crystal	system	method	remark	stable charge state for EF from EV to EC in Si0.5Ge0.5 [e]
a Ge dangling bond (backed by two Si and one Ge) with added F near the interface of SiO2 on relaxed Si0.5Ge0.5(001)	0.5 Å into the Si0.5Ge0.5 from interface 2	HSE06 hybrid DFT	one site in one model; shallow levels aren't counted; a lower structure may be missing	0.00